Computed values

Formula & Space group & Case & Functional & Remark & Energy of substitution [eV] \\
\hline
Sr3Sn2O7 & Cmcm & Te substituting for Sn, 1 in 4 & r2SCAN+D3(BJ) & - & 3.56 \\
wurtzite ZnS & P6$_3$mc, no. 186 & C$_{Zn}$, 1 in every 24 substituted & r²SCAN & - & 6.79 \\
Cd$_3$HgS$_3$Se & Cm, no. 8 & Au$_{Hg}$, 1 in every 4 substituted & r²SCAN & - & 1.40 \\
Zn$_2$TiO$_4$ & P4$_3$22, no. 95 & Te$_{Zn}$ (6-fold site), 1 in every 8 substituted & GGA-PBEsol & - & 4.85 \\
Cs$_5$Nb$_2$S$_4$Cl$_9$ & Immm, no. 71 & Nb-site vanadium, 1 in every 4 substituted & WC & doubtful: it includes the strain energy of another functional's geometry & 1.29 \\
Nb$_6$RuIn & Pm-3, no. 200 & Au$_{Ru}$, 1 in every 4 substituted & mBEEF & doubtful: it includes the strain energy of another functional's geometry & 0.25 \\
LaMn$_2$BSi$_2$ & P4/mmm, no. 123 & C$_{B}$, 1 in every 4 substituted & HSE06 & doubtful: it includes the strain energy of another functional's geometry & -2.08 \\
Nb4CuSi & P4/mcc & Pt substituting for Cu, 1 in 4 & optB86b-vdW & doubtful: it includes the strain energy of another functional's geometry & -1.35 \\